Calculated properties

trigonal Pb4Zn2Se5Te (P-3m1) by PBEsol → theoretical VBM–CBM gap 0.0 eV
orthorhombic ordered Zr0.5Ti0.5C (Pmmn) by PBEsol → bulk modulus B 247 GPa
Nb5Hf (C2/m), -1.5% uniaxial strain along [100] by PBEsol → mean atomic volume 18 Å3/atom
hexagonal NbAu3 (P6_3/mmc), cell parameters taken from NbPd3 by HSE06 → theoretical VBM–CBM gap 0.0 eV
tetragonal BeZnS2 (P-4m2), [001] axis strained uniaxially by +1.5% by LAK → mean atomic volume 18 Å3/atom
orthorhombic Nb5Mo (Cmmm), uniaxial [010] strain of -3.6%, laterally clamped by PBEsol → D(E) averaged from about 0.2 eV below to about 0.2 eV above EF 1.119 states/eV per atom, energy relative to the unstrained structure 16.90 meV atom⁻¹, applied uniaxial stress (σ > 0 for tension) -9.456 GPa
rhombohedral In5Al2Sb3As4 (R3m) by r2SCAN0 → theoretical min. direct gap 0.812 eV
hexagonal Sc3CuIn2Al3 (P-62m) by PET-OMAD-S (machine-learned potential) → E_form -0.4 eV atom⁻¹